Simulation summary

Formula; Case; Theory; Product-state bond length of the newly formed Hf–N bond [Å]; Product-state bond length of the newly formed H–O bond [Å]
α-cristobalite SiO2(101) with 4.9 single silanols per nm²; "reaction O-Hf(C5H5)(NMe2)2* + N2H4 → O-Hf(C5H5)(NMe2)(NHNH2)* + HNMe2 (co-reactant's ligand exchange; following O-H* + HfCp(NMe2)3 → O-Hf(C5H5)(NMe2)2* + HNMe2; the grafted Hf is bonded to one O of the surface), 1.63 nm² cell"; r2SCAN+rVV10; 2.07; 1.00